Simulation summary

formula & symmetry & system & functional & result \\
\hline
Rh-Au-In compound RhAuIn$_4$ & P4/mmm & (101) facet, 7.4 Å film & DFT (r2SCAN) & theoretical band gap 0.00 eV \\
SrHN (010) & Cmcm & 12.6 Å film & hybrid DFT (HSE06) & z$_{max}$ − z$_{min}$ of the slab's atomic positions 10.94 Å; shortest interatomic distance d$_{min}$ 1.033 Å \\
Co-Ga-Al compound CoGa$_2$Al$_6$ & P$\bar{6}$2m & (10$\bar{1}$0) facet, 5.9 Å film & DFT (r2SCAN) & mean distance to the closest neighbouring atom 2.502 Å; z$_{max}$ − z$_{min}$ of the slab's atomic positions 4.223 Å; shortest interatomic distance d$_{min}$ 2.409 Å \\
francium palladium bromide Fr$_2$PdBr$_6$ & Fm$\bar{3}$m & neutral V$_{Br}$ defect, 36-atom cell & r2SCAN+D3(BJ)-ATM & net spin magnetization integrated over the cell 1 μB; maximum spin magnetic moment on a single atom 0.448 μB \\
scandium hafnium nitride ScHf$_2$N$_3$ & P$\bar{3}$m1 & (10$\bar{1}$0) facet, 8.2 Å film & hybrid DFT (HSE06) & theoretical band gap 0.00 eV \\
Ni-Au-Sn compound NiAu$_4$Sn$_{10}$ & R$\bar{3}$m & (0001) facet, 19.9 Å film & WC & average DOS within approximately ±0.2 eV of the Fermi level 0.462 states/eV per atom \\
Ba-Pt-Al compound BaPtAl$_2$ & Cmcm & (001) facet, 14.6 Å film & PET-OMAD-S (machine-learned potential) & surface energy 0.97 J/m^2 \\
B2 RuAl & Pm-3m & Gd substituting for Ru, 6.25% Gd & HISS & average DOS within approximately ±0.4 eV of the Fermi level 0.371 states/eV per atom; spin polarisation near the Fermi level 0.88 %; net spin magnetization integrated over the cell 8.122 μB; maximum spin magnetic moment on a single atom 7.261 μB \\
BaSrBiAt & R3m & - & DFT (PBEsol) & electron effective mass m* 0.13 m_e \\
cadmium gallium bismuth sulfide CdGa$_4$Bi$_4$S & Cm & - & DFT (PBEsol) & lattice parameter a 7.677 Å; lattice constant b 4.432 Å; cell length c 18.02 Å \\
MgAgCu2 & I-4m2 & (100) surface, 3.8 Å film & DFT (PBEsol) & WF 3.85 eV \\
full-Heusler MnCo$_2$Ge & - & Ni$_{Ge}$ defect, 1 in 8 & DFT (r2SCAN) & energy of substitution 1.33 eV \\
Ba2Zn4Ga3Ge & C222 & Hg substituting for Ga (5-fold site), 1 in 9 & DFT (PBEsol) & average DOS within approximately ±0.4 eV of the Fermi level 0.450 states/eV per atom \\
CaY2Pd & P4/mmm & Sc substituting for Y, 1 in 16 & SevenNet-0 (machine-learned potential) & energy of substitution 0.05 eV \\
In$_4$SbSe$_3$ (100) & I4/mmm & 8.8 Å film & DFT (LDA) & WF 4.55 eV \\
Ba-Cu-Au-Zn compound Ba$_8$Cu$_3$Au$_3$Zn$_2$ & Fmm2 & - & DFT (PBEsol) & average nearest-neighbor distance around Cu (CN = 2) 2.648 Å \\